DFT results

Crystal; Case; Theory; Remark; Result
non-crystalline In–Ga–Zn oxide with [In]:[Ga]:[Zn] = 2:3:1; "H atom (neighbours Ga at 1.54 Å (which has 3 O); nearest O at 2.24 and 2.62 Å) at an O vacancy with one H 3.0 Å away (charge 0; as H on metal; the missing O was bonded to 2 Ga and 1 Zn; the metals nearest to the vacant site are Zn at 2.1 Å, In at 2.1 Å, In at 2.5 Å, Ga at 3.2 Å and Ga at 3.6 Å)"; DFT-r2SCAN; "a learned potential made the glass; this form is never the stable one in HSE06"; net s spin on the atom (in its PAW sphere) 0.002 electrons
underdense amorphous InGaZnO₄ of density 5.53 g/cm³; "In atom (neighbours O at 2.07, 2.13, 2.13, 2.14 and 2.20 Å; nearest metal In at 3.21 Å; 2.72 Å from the defect) at an O vacancy with one H 2.6 Å away (charge 0; as H on metal; the missing O was bonded to 4 In; the metals nearest to the vacant site are In at 2.1 Å, In at 2.2 Å, In at 2.6 Å, In at 2.7 Å and Ga at 3.6 Å)"; LAK on r2SCAN geometries; "a learned potential made the glass; this form is never the stable one in HSE06"; "net s spin on the atom (in its PAW sphere) -0.001 electrons; net p spin on the atom (in its PAW sphere) -0.001 electrons; net d spin on the atom (in its PAW sphere) 0.000 electrons"
non-crystalline In–Ga–Zn oxide with [In]:[Ga]:[Zn] = 1:2:1; "O atom (neighbours Ga at 1.89 Å (which has 4 O), In at 2.23 Å (4 O), In at 2.26 Å (5 O), In at 2.46 Å (5 O); 3.45 Å from the defect) at an O vacancy holding one H (charge 0; as H on metal; the missing O was bonded to 2 In and 1 Ga; nearest metals Ga at 2.0 Å, In at 2.1 Å, In at 2.2 Å, In at 3.2 Å and Zn at 3.3 Å)"; LAK on r2SCAN geometries; "a learned potential made the glass; it may ionize in a larger cell; this form is never the stable one in HSE06"; "net s spin on the atom (in its PAW sphere) 0.019 electrons; net p spin on the atom (in its PAW sphere) 0.085 electrons"
amorphous indium zinc oxide with an atomic In:Zn ratio of 5:1; "In atom (neighbours O at 2.06, 2.14, 2.18 and 2.24 Å; nearest metal In at 3.29 Å; 1.95 Å from the defect) with the most spin in its sphere at an O vacancy with one H 2.5 Å away (charge 0; as H on metal; the missing O was bonded to 3 In and 1 Zn; the metals nearest to the vacant site are In at 2.0 Å, In at 2.4 Å, In at 2.5 Å, In at 2.5 Å and Zn at 3.7 Å)"; DFT-r2SCAN; "a learned potential made the glass; it may ionize in a larger cell; this form is never the stable one in HSE06"; "net s spin on the atom (in its PAW sphere) 0.110 electrons; net p spin on the atom (in its PAW sphere) 0.082 electrons; net d spin on the atom (in its PAW sphere) 0.003 electrons"
amorphous In-Ga-Zn oxide (In:Ga:Zn = 1:4:1); "Ga atom (neighbours O at 1.88, 1.90 and 1.90 Å; nearest metal Ga at 2.66 Å; 1.44 Å from the defect) at an O vacancy with one H 3.0 Å away (charge 0; as a hydroxyl; the missing O was bonded to 1 In and 2 Ga; the metals nearest to the vacant site are Ga at 1.4 Å, In at 1.7 Å, Ga at 1.7 Å, Ga at 3.3 Å and Ga at 3.4 Å)"; LAK on r2SCAN geometries; "a learned potential made the glass; it may ionize in a larger cell"; "net s spin on the atom (in its PAW sphere) -0.018 electrons; net p spin on the atom (in its PAW sphere) 0.005 electrons; net d spin on the atom (in its PAW sphere) 0.021 electrons"
amorphous In-Ga-Zn oxide (In:Ga:Zn = 4:2:3); "In atom (neighbours O at 2.07, 2.10, 2.17, 2.22 and 2.24 Å; nearest metal In at 3.26 Å; 4.4 Å from the defect) at an O vacancy holding one H (charge 0; as H on metal; the missing O was bonded to 3 In; nearest metals In at 2.0 Å, In at 2.0 Å, In at 2.3 Å, Zn at 2.8 Å and Zn at 3.0 Å)"; HSE06 on r2SCAN geometries; "a learned potential made the glass; it may ionize in a larger cell; this form is never the stable one in HSE06"; "net s spin on the atom (in its PAW sphere) 0.006 electrons; net p spin on the atom (in its PAW sphere) 0.000 electrons; net d spin on the atom (in its PAW sphere) 0.000 electrons"
non-crystalline In–Ga–Zn oxide with [In]:[Ga]:[Zn] = 5:1:3; "H atom (neighbours In at 1.84 Å (which has 4 O), In at 1.91 Å (5 O); nearest O at 2.52 and 2.77 Å) at an O vacancy with one H 2.4 Å away (charge 0; as H on metal; the missing O was bonded to 2 In, 1 Ga and 1 Zn; the metals nearest to the vacant site are In at 2.0 Å, In at 2.0 Å, In at 2.6 Å, In at 3.3 Å and Ga at 3.5 Å)"; LAK on r2SCAN geometries; "a learned potential made the glass; the structure isn't a minimum in HSE06; it may ionize in a larger cell; this form is never the stable one in HSE06"; net s spin on the atom (in its PAW sphere) 0.008 electrons
non-crystalline In–Ga–Zn oxide with [In]:[Ga]:[Zn] = 1:3:2; "O atom (neighbours Ga at 1.85 Å (which has 4 O), Ga at 2.13 Å (5 O), In at 2.22 Å (4 O), In at 2.61 Å (4 O); 2.95 Å from the defect) at an O vacancy with one H 2.4 Å away (charge 0; as H on metal; the missing O was bonded to 2 In, 1 Ga and 1 Zn; the metals nearest to the vacant site are In at 2.0 Å, In at 2.1 Å, Ga at 2.2 Å, Zn at 2.5 Å and Zn at 3.6 Å)"; LAK on r2SCAN geometries; "a learned potential made the glass; this form is never the stable one in HSE06"; "net s spin on the atom (in its PAW sphere) 0.015 electrons; net p spin on the atom (in its PAW sphere) 0.068 electrons"
amorphous indium zinc oxide with an atomic In:Zn ratio of 1:5; "Zn atom (neighbours O at 1.95, 1.97, 2.06 and 2.16 Å; nearest metal Zn at 2.55 Å; 3.5 Å from the defect) at an O vacancy holding one H (charge 0; as H on metal; the missing O was bonded to 1 In and 3 Zn; nearest metals Zn at 1.7 Å, Zn at 2.0 Å, Zn at 2.2 Å, In at 2.7 Å and Zn at 3.2 Å)"; HSE06 on r2SCAN geometries; a learned potential made the glass; "net s spin on the atom (in its PAW sphere) 0.007 electrons; net p spin on the atom (in its PAW sphere) 0.011 electrons; net d spin on the atom (in its PAW sphere) 0.015 electrons"
amorphous In-Ga-Zn oxide (In:Ga:Zn = 2:1:2); "O atom (neighbours Ga at 1.86 Å (which has 4 O), Zn at 2.08 Å (4 O), In at 2.22 Å (4 O), In at 2.31 Å (6 O); 4.06 Å from the defect) at an O vacancy holding one H (charge 0; as H on metal; the missing O was bonded to 1 In and 3 Zn; nearest metals Zn at 1.8 Å, Zn at 2.3 Å, Zn at 2.3 Å, In at 3.1 Å and Zn at 3.6 Å)"; DFT-r2SCAN; "a learned potential made the glass; this form is never the stable one in HSE06"; "net s spin on the atom (in its PAW sphere) 0.004 electrons; net p spin on the atom (in its PAW sphere) 0.051 electrons"
amorphous In-Ga-Zn oxide (In:Ga:Zn = 2:1:3); "O atom (neighbours Zn at 2.00 Å (which has 4 O), In at 2.07 Å (4 O), In at 2.28 Å (6 O), In at 2.37 Å (5 O); 3.18 Å from the defect) at an O vacancy with one H 2.9 Å away (charge 0; as H on metal; the missing O was bonded to 3 In; the metals nearest to the vacant site are In at 2.1 Å, In at 2.5 Å, In at 2.6 Å, Ga at 2.7 Å and Ga at 3.1 Å)"; LAK on r2SCAN geometries; "a learned potential made the glass; the structure isn't a minimum in HSE06; it may ionize in a larger cell; this form is never the stable one in HSE06"; "net s spin on the atom (in its PAW sphere) 0.008 electrons; net p spin on the atom (in its PAW sphere) 0.051 electrons"
non-crystalline In–Ga–Zn oxide with [In]:[Ga]:[Zn] = 1:1:4; "H atom (neighbours Zn at 1.73 Å (which has 3 O), In at 1.94 Å (5 O); nearest O at 2.70 and 2.75 Å) at an O vacancy holding one H (charge 0; as H on metal; the missing O was bonded to 1 In and 2 Zn; nearest metals Zn at 1.6 Å, In at 2.1 Å, In at 2.5 Å, Ga at 3.0 Å and Zn at 3.0 Å)"; LAK on r2SCAN geometries; "a learned potential made the glass; this form is never the stable one in HSE06"; net s spin on the atom (in its PAW sphere) 0.028 electrons
amorphous In-Ga-Zn oxide (In:Ga:Zn = 2:1:1); "O atom (neighbours Ga at 1.83 Å (which has 4 O), In at 2.10 Å (2 O), In at 2.12 Å (6 O); 3.21 Å from the defect) at an O vacancy holding one H (charge 0; as H on metal; the missing O was bonded to 1 In, 1 Ga and 1 Zn; nearest metals Ga at 1.7 Å, Zn at 1.9 Å, In at 2.5 Å, In at 3.7 Å and In at 3.9 Å)"; LAK on r2SCAN geometries; "a learned potential made the glass; it may ionize in a larger cell; this form is never the stable one in HSE06"; "net s spin on the atom (in its PAW sphere) 0.006 electrons; net p spin on the atom (in its PAW sphere) 0.041 electrons"
amorphous indium gallium oxide with an atomic In:Ga ratio of 1:2; "O atom (neighbours Ga at 1.85 Å (which has 4 O), Ga at 1.87 Å (4 O), In at 2.37 Å (5 O); 2.79 Å from the defect) at an O vacancy (charge +1; the missing O was bonded to 1 In and 2 Ga; nearest metals Ga at 1.6 Å, In at 1.8 Å, Ga at 2.6 Å, Ga at 3.3 Å and In at 3.4 Å)"; HSE06 on r2SCAN geometries; "a learned potential made the glass; this form is never the stable one in HSE06"; "net s spin on the atom (in its PAW sphere) 0.008 electrons; net p spin on the atom (in its PAW sphere) 0.046 electrons"
amorphous indium zinc oxide with an atomic In:Zn ratio of 2:1; "O atom (neighbours Zn at 1.97 Å (which has 4 O), In at 2.09 Å (3 O), In at 2.31 Å (6 O), In at 2.40 Å (5 O); 3.37 Å from the defect) at an O vacancy with one H 2.7 Å away (charge 0; as H on metal; the missing O was bonded to 3 In; the metals nearest to the vacant site are In at 1.7 Å, Zn at 2.4 Å, In at 2.5 Å, Zn at 2.5 Å and Zn at 3.2 Å)"; DFT-r2SCAN; "a learned potential made the glass; the structure isn't a minimum in HSE06; it may ionize in a larger cell; this form is never the stable one in HSE06"; "net s spin on the atom (in its PAW sphere) 0.003 electrons; net p spin on the atom (in its PAW sphere) 0.065 electrons"
amorphous indium zinc oxide with an atomic In:Zn ratio of 1:3; "In atom (neighbours O at 2.10, 2.19, 2.20, 2.21 and 2.37 Å; nearest metal Zn at 3.02 Å; 2.1 Å from the defect) at an O vacancy holding one H (charge 0; as H on metal; the missing O was bonded to 1 In and 3 Zn; nearest metals Zn at 1.6 Å, In at 2.1 Å, Zn at 2.1 Å, Zn at 2.1 Å and Zn at 3.1 Å)"; LAK on r2SCAN geometries; "a learned potential made the glass; it may ionize in a larger cell; this form is never the stable one in HSE06"; "net s spin on the atom (in its PAW sphere) 0.027 electrons; net p spin on the atom (in its PAW sphere) 0.022 electrons; net d spin on the atom (in its PAW sphere) 0.006 electrons"
non-crystalline In–Ga–Zn oxide with [In]:[Ga]:[Zn] = 5:1:6; "O atom (neighbours Ga at 1.97 Å (which has 5 O), Zn at 2.01 Å (4 O), In at 2.19 Å (4 O), In at 2.27 Å (4 O); 2.77 Å from the defect) at an O vacancy with one H 3.5 Å away (charge 0; as H on metal; the missing O was bonded to 3 In; the metals nearest to the vacant site are In at 2.0 Å, In at 2.3 Å, In at 2.5 Å, In at 2.8 Å and Zn at 3.4 Å)"; LAK on r2SCAN geometries; "a learned potential made the glass; it may ionize in a larger cell; this form is never the stable one in HSE06"; "net s spin on the atom (in its PAW sphere) 0.006 electrons; net p spin on the atom (in its PAW sphere) 0.061 electrons"
amorphous indium zinc oxide with an atomic In:Zn ratio of 1:1; "In atom (neighbours O at 2.06, 2.14, 2.21, 2.25 and 2.26 Å; nearest metal Zn at 3.01 Å; 3.97 Å from the defect) at an O vacancy with one H 2.7 Å away (charge 0; as H on metal; the missing O was bonded to 2 In and 1 Zn; the metals nearest to the vacant site are In at 1.7 Å, Zn at 2.1 Å, In at 2.2 Å, In at 3.1 Å and Zn at 3.7 Å)"; LAK on r2SCAN geometries; "a learned potential made the glass; this form is never the stable one in HSE06"; "net s spin on the atom (in its PAW sphere) 0.001 electrons; net p spin on the atom (in its PAW sphere) 0.002 electrons; net d spin on the atom (in its PAW sphere) 0.001 electrons"
Ga₂O₃ with an amorphous structure; "Ga atom (neighbours O at 1.86, 1.86, 1.97 and 2.01 Å; nearest metal Ga at 2.66 Å; 1.8 Å from the defect) at an O vacancy with one H 3.0 Å away (charge 0; as H on metal; the missing O was bonded to 3 Ga; the metals nearest to the vacant site are Ga at 1.2 Å, Ga at 1.8 Å, Ga at 2.5 Å, Ga at 3.1 Å and Ga at 3.2 Å)"; DFT-r2SCAN; "a learned potential made the glass; this form is never the stable one in HSE06"; "net s spin on the atom (in its PAW sphere) 0.021 electrons; net p spin on the atom (in its PAW sphere) 0.030 electrons; net d spin on the atom (in its PAW sphere) 0.020 electrons"
amorphous gallium zinc oxide with an atomic Ga:Zn ratio of 2:1; "Zn atom (neighbours O at 2.01, 2.02 and 2.26 Å; H at 1.66 Å; nearest metal Ga at 2.85 Å; 1.66 Å from the defect) at an O vacancy holding one H (charge 0; as H on metal; the missing O was bonded to 2 Ga and 2 Zn; nearest metals Zn at 1.9 Å, Ga at 2.0 Å, Zn at 2.4 Å, Ga at 2.4 Å and Zn at 3.4 Å)"; LAK on r2SCAN geometries; "a learned potential made the glass; it may ionize in a larger cell; this form is never the stable one in HSE06"; "net s spin on the atom (in its PAW sphere) 0.006 electrons; net p spin on the atom (in its PAW sphere) 0.017 electrons; net d spin on the atom (in its PAW sphere) 0.014 electrons"
amorphous Ga-Zn oxide (Ga:Zn = 1:2); "Ga atom (neighbours O at 1.86, 1.88, 1.89, 1.94 and 2.14 Å; nearest metal Zn at 2.94 Å; 4.63 Å from the defect) at an O vacancy holding one H (charge 0; as H on metal; the missing O was bonded to 3 Ga; nearest metals Ga at 1.7 Å, Ga at 1.9 Å, Ga at 2.3 Å, Zn at 3.4 Å and Zn at 3.7 Å)"; DFT-r2SCAN; "a learned potential made the glass; it may ionize in a larger cell; this form is never the stable one in HSE06"; "net s spin on the atom (in its PAW sphere) 0.008 electrons; net p spin on the atom (in its PAW sphere) 0.005 electrons; net d spin on the atom (in its PAW sphere) 0.001 electrons"
amorphous gallium zinc oxide with an atomic Ga:Zn ratio of 1:1; "O atom (neighbours Ga at 1.90 Å (which has 4 O), Zn at 1.99 Å (4 O), Zn at 2.00 Å (4 O), Zn at 2.04 Å (3 O); 3.24 Å from the defect) at an O vacancy with one H 2.5 Å away (charge 0; as H on metal; the missing O was bonded to 1 Ga and 2 Zn; the metals nearest to the vacant site are Ga at 1.6 Å, Zn at 1.7 Å, Zn at 2.3 Å, Ga at 3.2 Å and Ga at 3.4 Å)"; HSE06 on r2SCAN geometries; "a learned potential made the glass; this form is never the stable one in HSE06"; "net s spin on the atom (in its PAW sphere) 0.003 electrons; net p spin on the atom (in its PAW sphere) 0.037 electrons"
non-crystalline In–Ga–Zn oxide with [In]:[Ga]:[Zn] = 4:1:1; "H atom (neighbours Ga at 1.79 Å (which has 4 O), In at 1.84 Å (5 O); nearest O at 2.47 and 2.49 Å) at an O vacancy with one H 4.2 Å away (charge 0; as H on metal; the missing O was bonded to 1 In and 2 Ga; the metals nearest to the vacant site are In at 1.9 Å, Zn at 2.0 Å, In at 2.4 Å, In at 2.5 Å and Ga at 3.4 Å)"; DFT-r2SCAN; "a learned potential made the glass; the structure isn't a minimum in HSE06; this form is never the stable one in HSE06"; net s spin on the atom (in its PAW sphere) 0.002 electrons
amorphous indium gallium oxide with an atomic In:Ga ratio of 1:1; "O atom (neighbours Ga at 1.86 Å (which has 4 O), Ga at 1.93 Å (4 O), In at 2.15 Å (5 O); 2.95 Å from the defect) at an O vacancy with one H 3.2 Å away (charge 0; as H on metal; the missing O was bonded to 1 In and 2 Ga; the metals nearest to the vacant site are In at 1.6 Å, Ga at 2.0 Å, Ga at 2.7 Å, Ga at 3.5 Å and In at 3.7 Å)"; LAK on r2SCAN geometries; "a learned potential made the glass; this form is never the stable one in HSE06"; "net s spin on the atom (in its PAW sphere) 0.005 electrons; net p spin on the atom (in its PAW sphere) 0.059 electrons"